Computed values

TiVSi4 in Amm2
functional: PET-OMat-S (machine-learned potential)
remark: without LO-TO splitting
maximum zone-center phonon frequency (no LO-TO splitting): 455 cm^-1